Calculated properties

With DFT (PBEsol), we obtain for the (10-10) surface of Hf2CN (P-3m1) (8.2 Å film) a surface energy γ of 2.77 J m-2.

With MACE-MPA-0 (machine-learned potential), we obtain for the (010) face of InGa₂N₃ (Imm2) (15.0 Å film) a surface energy γ of 1.45 J m-2.

Calculations on the (112̄0) face of Ag₂In (R3m) (9.1 Å film) with DFT (r2SCAN) (remark: doubtful: it includes the strain energy of another functional's geometry) yield a surface energy γ of 0.63 J m-2.

Calculations on the (001) face of alpha-cristobalite-like CO₂ (12.7 Å film) with MACE-MPA-0 (machine-learned potential) yield a surface energy γ of -0.41 J m-2.

With DFT (PBEsol), we obtain for the (001) face of Pt₃Au (C2/c) (4.6 Å film) a surface energy γ of 1.64 J m-2.

With SevenNet-l3i5 (machine-learned potential), we obtain for the (100) face of Al₃As₂Sb (Imm2) (4.1 Å film) a surface energy γ of 0.50 J m-2.

Calculations on the (100) surface of CsNa2BO3 (Pmmn) (14.7 Å film) with DFT (PBE) yield a surface energy γ of 0.60 J m-2.

Calculations on the (110) face of ordered Zr₀.₅Ti₀.₅O₂ (C2/m) (11.0 Å film) with DFT (PBEsol) yield a surface energy γ of 0.75 J m-2.

With DFT (PBE), we obtain for the (010) face of ordered Sn₀.₅Si₀.₅O₂ (Cmmm) (6.5 Å film) a surface energy γ of 0.87 J m-2.

Calculations on the (112̄0) face of ReRu (R3̄m) (6.8 Å film) with PET-OMAD-S (machine-learned potential) yield a surface energy γ of 3.28 J m-2.

With DFT (r2SCAN), we obtain for the (100) face of tetragonal HfO₂ (9.0 Å film) (remark: doubtful: it includes the strain energy of another functional's geometry) a surface energy γ of 1.77 J m-2.

Calculations on the (112̄0) face of NiPt (R3̄m) (6.8 Å film) with MACE-MPA-0 (machine-learned potential) yield a surface energy γ of 2.01 J m-2.